DFT results

A Zn atom (bonded to 4 O; to 5 O without the defect; 3.36 Å from the defect) at an O vacancy (charge +2; the missing O was bonded to 2 In and 1 Zn; nearest metals In at 2.1 Å, Zn at 2.2 Å, In at 2.3 Å, Zn at 2.6 Å and Zn at 3.2 Å) in amorphous In-Zn oxide (In:Zn = 1:2) was studied in r2SCAN meta-GGA (remark: not checked against measurements; a learned potential made the glass; without the cell's charged background, about 0.2 eV higher per unit of positive charge; with the core hole its sign may differ), where its initial-state Zn 1s core-level binding energy shift relative to the Zn average in the defect-free film equals 0.15 eV and its initial-state ΔBE(Zn 1s) vs. the same atom without the defect equals 0.17 eV. the reaction Co(CH2CHCH2)(CO)3(g) + 2 SiH3CH3(g) → CoSi2(s) + 5/2 C2H4(g) + 3 CO(g) + 7/2 H2(g) was studied in ωB97M-V with measured sublimation enthalpies and rev-vdW-DF2's formation energy of the solid (remark: this method missed its lab check), where its enthalpy change of the reaction at 298 K equals 0.31 eV. Within RPBE, a single gold adatom on copper (100) subjected to 3% in-plane biaxial compression (remark: not checked against measurements) is found to have an activation energy for adatom hopping along the easiest direction of 0.420 eV and an adatom–surface atom exchange barrier, Eex of 0.948 eV. Within r2SCAN on HSE06 geometries, the fluorine-fluorine pair (F_O–F_i) in monoclinic zirconium oxide (P21/c) (charge -1, spin 1/2, on the O site with 3 Zr at a mean 2.09 Å, about C1 symmetry, nucleus: Zr with 7 O at 2.05 to 2.21 Å, 4.08 Å from the atom with the most spin) (remark: hardly checked against measurements for such a metal; much of the isotropic part may be the PAW potential's error; the isotropic part is numerically unsure by about 3 MHz; the orbital term is left out, and may be large; the isotropic part lacks core polarization; in a test radical the isotropic part was over 25% off the all-electron value) is found to have a ⁹¹Zr Fermi contact term A_iso of -4.57 MHz. the reaction of Ru(OH)2F3 with H2O to form Ru(OH)3F2 and HF in the gas phase was studied in transition-state theory with Eckart tunneling on PBE0-D3(BJ)//ωB97X-D3(BJ) (remark: the same calculation in ωB97M-V missed its lab check on rates), where its log10 k at 100 °C (high-pressure limit, k in cm³ molecule⁻¹ s⁻¹) equals -14.5, its log10 k at 200 °C (high-pressure limit, k in cm³ molecule⁻¹ s⁻¹) equals -14.3, its log10 k at 300 °C (high-pressure limit, k in cm³ molecule⁻¹ s⁻¹) equals -14.2 and its log10 k at 400 °C (high-pressure limit, k in cm³ molecule⁻¹ s⁻¹) equals -14.1. a rearranged form of amorphous Al2O3 with OH, after replacing 0.9 OH per nm² by F (1.11 nm² cell) was studied in HSE06//r2SCAN+rVV10 (remark: a rebuilt layer, which a real surface needn't reach; one patch of a glass that a learned potential made), where its conduction band minimum of the slab's upper half relative to vacuum equals -1.99 eV. Ruthenium diffusing by the vacancy mechanism in ScAl (Pm-3m) (starting from Ru on Sc's site and a vacancy of Sc, whose lowest pair has Ru moved to Al's site) was studied in RPBE on r2SCAN geometries (remark: not checked against measurements; may not be converged with the cell's size; the host rearranges differently round the pair and the lone vacancy), where its vacancy–solute binding energy, positive for attraction equals 0.18 eV. Within TASK, an O vacancy near the interface of HfO2 on Ga-terminated GaAs(001) (4.4 Å into the amorphous HfO2 from interface 2, the lower cation-terminated (001) face of GaAs against HfO2, at a site bonded to 3 Hf) (remark: one site in one model; a lower structure may be missing; the same calculation in HSE06 missed its lab check) is found to have a thermodynamic charge-state transition energy (+2/+1) from the valence band top of GaAs of 1.31 eV. the reaction Ru(EtCp)* + O* → Ru(cyclo[C(CHCH3)CHCHCHCH])* + OH* on Ru(10-11) was studied in harmonic transition-state theory on rev-vdW-DF2 (remark: this method missed its lab check on barriers; an adsorbate's ring lies on the surface, and has nearly left its metal; the barrier may be too low, as DFT didn't follow the whole path), where its lg(k_rev/s⁻¹) at 300 °C, site-normalised, unit coverages equals 2.2. Within LAK on r2SCAN geometries, a Ga atom (bonded to 5 O; to 4 O without the defect; 2.59 Å from the defect) at interstitial H (charge +1; as a hydroxyl; nearest metals Zn at 2.6 Å, In at 2.6 Å, Ga at 2.6 Å, In at 2.7 Å and Zn at 2.8 Å) in a-InGaZnO4 (remark: such values missed their lab check; a learned potential made the glass; includes a lasting rearrangement of the glass) is found to have a quadrupole interaction constant C_Q of the ⁷¹Ga nucleus of -15.4 MHz. an unsaturated bond on a Si atom bonded to three other Si atoms, close to the interface of HfSiO4 on Si(001) (0.6 Å into the Si from interface 1, the upper (001) face of Si against HfSiO4, total charge -1, reaction: Si-H + H in a bond of the channel → bare Si + H2) was studied in r2SCAN + harmonic transition-state theory (remark: one path at one site in one model; the bonds that change differ from those named; only H's modes are counted; no tunnelling; the same calculation in HSE06 missed its lab check), where its forward-rate isotope ratio, H over D, at T = 125 °C equals 3.5, its forward-rate isotope ratio, H over D, at T = 400 °C equals 2.2, its KIE (kH/kD) of the reverse reaction at 125 °C equals 3.8 and its KIE (kH/kD) of the reverse reaction at 400 °C equals 2.6. Within r2SCAN meta-GGA, an O atom (bonded to 1 In and 4 Zn; 2.77 Å from the defect) at an O vacancy holding one H (charge -1; as H on metal; the missing O was bonded to 1 In and 3 Zn; nearest metals Zn at 1.9 Å, Zn at 2.0 Å, Zn at 2.1 Å, In at 2.2 Å and Zn at 3.1 Å) in amorphous indium-zinc oxide (1:3 In:Zn) (remark: such values missed their lab check; a learned potential made the glass; it may ionize in a larger cell; metals trap two of the electrons, and in HSE06 such forms are almost never as stable as charge +1) is found to have a ¹⁷O quadrupole coupling constant (C_Q) of -1.68 MHz and a quadrupole asymmetry parameter η of 0.78. a complex of added H and an O dangling bond (two Hf nearest neighbors) in the vicinity of the a-HfO2/single-layer WS2 interface (1.2 Å into the amorphous HfO2 from interface 2) was studied in HSE06+D3(BJ) (remark: one site in one model; a lower structure may be missing; not checked against measurements), where its passivation reaction energy (negative if exothermic) exchanging atoms with H2 molecules at a Fermi level at mid-gap of monolayer WS2 equals -1.62 eV. Within PBEsol on HSE06 geometries, the tellurium-vacancy pair (TeP–VP) in zinc-blende gallium(III) phosphide (F-43m) (charge +1, spin 1/2, about C1 symmetry, nucleus: P with 4 Ga at 2.35 to 2.43 Å, 5.78 Å from the atom with the most spin) (remark: this charge is never the stable one) is found to have a N↑ − N↓ in the atom's Voronoi cell of 0.028 electrons. Within PBE0-D3(BJ) on r2SCAN+rVV10 geometries, the reaction Si-O + CH3OH → Si-OCH3 + H-O of one molecule with one Si-O bond in H-free a-SiO_xC_y with 9 at.% C (cell composition Si42C10O64) (at one 1.67 Å bond picked for a low transition state, with the attacked Si bonded to 4 O, and the leaving O to 2 Si at an angle of 158° to the bond) (remark: not checked against measurements; the glass is a bond-switching model; other bonds change too) is found to have an energy of the molecular precursor state relative to the gas-phase molecule plus the empty glass of -1.05 eV. the gas-phase dissociative electron attachment e⁻ + MnCp(CO)2(PH3) → MnCp(CO)(PH3)⁻ + CO was studied in PBE0-D3(BJ)//ωB97X-D3(BJ) (remark: not checked against measurements; the double hybrid and the other functionals disagree), where its 0 K thermochemical threshold energy equals 1.37 eV. Within RPBE//rev-vdW-DF2, the reaction AlH2(Cp)* → AlH(Cp)* + H* on Al-terminated NiAl(100) is found to have an ETS relative to the gas-phase reactant of -1.42 eV. An H atom (no metal; nearest O at 2.31 and 2.46 Å) with the most spin in its sphere at an O vacancy with two H 3.8 and 4.0 Å away (charge +1; as unbonded H and H on metal; the missing O was bonded to 3 Ga; the metals nearest to the vacant site are Ga at 1.7 Å, Ga at 2.1 Å, Ga at 2.5 Å, Ga at 3.0 Å and Ga at 3.4 Å) in amorphous gallium-zinc oxide (5:1 Ga:Zn) was studied in HSE06 on r2SCAN geometries (remark: a learned potential made the glass; this form is never the stable one in HSE06), where its ¹H isotropic hyperfine parameter a equals 1293 MHz, its ¹H hyperfine coupling tensor principal component (smallest in magnitude) equals 1287 MHz, its ¹H HFCC (intermediate-magnitude principal component) equals 1294 MHz and its ¹H hyperfine coupling tensor principal component (largest in magnitude) equals 1297 MHz. Within RPBE on rescaled r2SCAN geometries (VASP), hydrogen interstitial at a coherent twin boundary (CTB) lying on (111) in gold (Fm-3m) (remark: not checked against measurements) is found to have a segregation energy for the most stable site in the planar fault, with negative values meaning binding of -0.025 eV. RuO4 on fluorinated anatase-phase TiO2(101) with terminal and bridging F densities of 5.2 and 5.2 nm⁻² (coverage 0.86 per nm², intact) was studied in RPBE-D3//r2SCAN+rVV10 (remark: not checked against measurements), where its adsorption energy E_ads (negative = exothermic) equals -0.33 eV. the reaction Al(N(CH3)2)2* → Al(N(CH3)2)* + N(CH3)2* on Al-terminated D023-ZrAl3(110) was studied in rev-vdW-DF2 (remark: this method missed its lab check), where its activation energy (Ea) relative to the adsorbed reactant state equals 0.88 eV. the gas-phase addition MoO2Cl2 + SiCl(CH3)3 → MoO(Si(CH3)3(O))Cl3 was studied in r2SCAN-D4//ωB97X-D3(BJ) (remark: not checked against measurements), where its enthalpy barrier at 298 K with respect to the free reactants on the singlet potential energy surface equals 79.2 kJ mol⁻¹. The sulfur-vacancy pair (SO–VO) in monoclinic hafnium dioxide (on the O site with 3 Hf neighbours at a mean 2.08 Å and the O site with 3 Hf neighbours at a mean 2.08 Å, net spin 1 μB at charge +3 and 0 μB at charge +2, in a metastable form at charge +3) was studied in DD-r2SCAN (remark: it has rearranged away from the named sites; one charge is never the lowest (negative U); the host also self-traps holes; such barriers missed their lab check, and real ones can be far lower), where its Eb (Marcus), hole capture, q = +2 equals 0.00 eV. Within r2SCAN+rVV10, the band of the O-H stretch of weakly hydrogen-bonded OH bonded to Ga (one mode per cell) at the reacting site after the step H2O(g) → OH* + H* (at two bonded surface atoms (bare Ga and bare N)) on uncovered GaN(10-10) surface (1.3 nm² cell) (remark: the product may have lower forms; rough for a hydrogen-bonded group) is found to have an anharmonic frequency (Morse estimate) of 3562 cm⁻¹. Within ωB97X-D3(BJ), the gas-phase insertion MoHCp(CO)3 + SiH2 → Mo(SiH3)Cp(CO)3 is found to have a relative entropy ΔS of the singlet TS in step 2 of 2 at 298 K and 1 bar (separated reactants as zero) of -162.0 J/(mol K) and a zero-point correction to the barrier measured from the separated reactants for step 2 of 2 on the singlet pathway of 9.4 kJ mol⁻¹. Within DFT (PBEsol), S interstitial at the 1/2⟨111⟩ screw dislocation in niobium metal (Im-3m) (Burgers vector 1/2⟨111⟩, line along ⟨111⟩, one defect per 8.5 Å of line) is found to have a nearest-neighbor distance of S at the dislocation core of 2.33 Å, a Loewdin partial charge of the sulfur atom at the dislocation core of 0.16 e, a distance r from the core center, most stable site of 1.3 Å and a percentage excess in Voronoi volume at its preferred site in the pristine core of 2.1 %. Within RPBE//rev-vdW-DF2, the reaction Cu(dmap)2* → Cu(dmap)* + dmap* on Al-terminated θ-CuAl2(001) precovered with 10.9 O per nm² (1.83 nm² cell, dmap: 1-dimethylamino-2-propoxide) (remark: the surface itself rearranges; the layer rearranges into a lower form than its reference; the layer has a lower arrangement that the search missed; the layer rearranges into a higher form than its reference, and a lower one may exist) is found to have a reverse activation energy relative to the separately adsorbed products of 2.96 eV. A Cl atom (bonded to W) of intact adsorbed WOCl4 on bare TiN (100) substrate (coverage 0.86 per nm²) was studied in RPBE ΔSCF on r2SCAN+rVV10 geometries (remark: not checked against measurements; a charge-transfer final state, so the main line may lie higher), where its BE(Cl 2p3/2) + Φ(adsorbate-free surface) − BE(Cl 2p3/2, Cl bonded to W in WOCl4 gas) equals -5.29 eV. Within ωB97M-V//ωB97X-D3(BJ), gaseous Mo(cyclo[C(CH2)CHCHCHCHCH])(PhMe) is found to have a 2S + 1 of the lowest-energy spin state of 2. Within harmonic transition-state theory on RPBE//rev-vdW-DF2, the reaction SiH2Cl2* → SiH2Cl* + Cl* on Si-terminated PtSi(011) (axes b < a < c) precovered with 5.1 F per nm² (1.58 nm² cell) is found to have a common logarithm of the reaction probability per surface collision from the gas phase at 300 °C, layer blocking not included of -28.8. the gas-phase formation of TaH3(CH3O)2 and BH2OCH3 from TaH2(CH3O)3 and BH3 via ligand exchange was studied in PBE0-D3(BJ)//ωB97X-D3(BJ) (remark: not checked against measurements), where its H(products) − H(reactants) at 298 K equals -15.0 kJ mol⁻¹. Within rev-vdW-DF2, inward diffusion of Cl at the Al-terminated γ-TiAl(110) surface (indices of the four-atom cell, 1.5 Cl atoms/nm², from its most stable site on the surface to that up to 2.15 Å deep) (remark: not checked against measurements; the saddle leads to a state with a displaced host atom) is found to have an overall activation barrier Ea (not ZPE-corrected) of 3.92 eV, a shift in activation energy due to zero-point vibrations of 0.01 eV and a kinetic prefactor (300 °C) of 7.1e+11 s⁻¹.